Simulation summary

With PBEsol with a finer k-mesh on r²SCAN+rVV10 geometries, we obtain for a zero-bias MIM junction of FE Hf₀.₅Zr₀.₅O₂(001) (Pca2_1) with Mo(110) on both sides (8 cation planes thick, ordered alloy, bcc Mo strained to fit the film, abrupt single-domain model, polarization counted from cubic fluorite, with Y in place of all the outermost cations and 1/2 O removed for each outermost cation at its top interface, at the bottom electrode) (remark: the same calculation in r2SCAN+rVV10 missed its lab check; includes any change in the interface's bonding) an electron barrier change ΔΦn upon polarization switching (away from the electrode minus toward it) of 0.07 eV.
Calculations on a shorted capacitor of polar (Pca21) HfO2 (001) between Mo(110) electrodes (8 cation planes thick, bcc Mo strained to fit the film, abrupt single-domain model, polarization counted from cubic fluorite, with 1 O added for each outermost cation at its top interface, at the top electrode) with r²SCAN+rVV10 (remark: this method missed its lab check; includes any change in the interface's bonding) yield an electron barrier change ΔΦn upon polarization switching (away from the electrode minus toward it) of 0.42 eV and an eff. screening length of 0.034 Å.
Calculations on a shorted capacitor of polar (Pca21) Hf0.5Zr0.5O2 (001) on Ti-ended TiN(111) and under Au(111) (8 cation planes thick, ordered alloy, rock-salt TiN and fcc Au strained to fit the film, abrupt single-domain model, polarization counted from cubic fluorite, at the bottom electrode) with PBEsol with a finer k-mesh on r²SCAN+rVV10 geometries (remark: the same calculation in r2SCAN+rVV10 missed its lab check; an electrode reconstructed; includes any change in the interface's bonding) yield an electron barrier change ΔΦn upon polarization switching (away from the electrode minus toward it) of 0.79 eV.
Calculations on a shorted capacitor of polar (Pca21) HfO2 (001) between W(110) electrodes (8 cation planes thick, bcc W strained to fit the film, abrupt single-domain model, polarization counted from cubic fluorite, with 1/2 H added for each outermost cation at its top interface, at the bottom electrode) with LDA on r²SCAN+rVV10 geometries (remark: the same calculation in r2SCAN+rVV10 missed its lab check; includes any change in the interface's bonding) yield an electron barrier change ΔΦn upon polarization switching (away from the electrode minus toward it) of -0.43 eV.
Calculations on a wurtzite Ga₀.₆₇Sc₀.₃₃N(0001) capacitor with B-terminated ZrB₂(0001) electrodes under short-circuit boundary conditions (t = 8 cation layers, ordered zigzag chains of minority cations, ZrB₂ (AlB₂ type) strained to film, monodomain, abrupt interfaces) with PBEsol with a finer k-mesh on r²SCAN+rVV10 geometries (remark: the same calculation in r2SCAN+rVV10 missed its lab check; includes any change in the interface's bonding) yield an electron barrier change ΔΦn upon polarization switching (away from the electrode minus toward it) of -0.82 eV.
With RPBE on r²SCAN+rVV10 geometries, we obtain for a zero-bias MIM junction of FE ZrO₂(001) (Pca2_1) with Mo(110) on both sides (8 cation planes thick, bcc Mo strained to fit the film, abrupt single-domain model, polarization counted from cubic fluorite, with 1/2 N added for each outermost cation at its top interface, at the top electrode) (remark: the same calculation in r2SCAN+rVV10 missed its lab check; includes any change in the interface's bonding) an electron barrier change ΔΦn upon polarization switching (away from the electrode minus toward it) of 0.59 eV.
With TASK on r²SCAN+rVV10 geometries, we obtain for the Mo(110)/w-Al₀.₆₇Sc₀.₃₃N(0001)/Mo(110) capacitor in short circuit (8 cation planes thick, ordered alloy with zigzag chains of the rarer cation, at +1% biaxial strain, bcc Mo strained to fit the film, abrupt single-domain model) (remark: the same calculation in r2SCAN+rVV10 missed its lab check; includes any change in the interface's bonding) an electron barrier change ΔΦn upon polarization switching (away from the electrode minus toward it) of -0.34 eV.
Calculations on a zero-bias junction of w-Al₀.₆₇Sc₀.₃₃N(0001) with Ti-terminated TiN(111) on both sides (8 cation planes thick, ordered alloy with zigzag chains of the rarer cation, rock-salt TiN strained to fit the film, single domain, with Al in place of the metal of the electrode's first plane at its top interface, at the bottom electrode) with r²SCAN+rVV10 (remark: this method missed its lab check; the electrode is strained by up to 5.6%; an interface reacted; includes any change in the interface's bonding) yield an electron barrier change ΔΦn upon polarization switching (away from the electrode minus toward it) of -1.05 eV and an eff. screening length of -0.041 Å.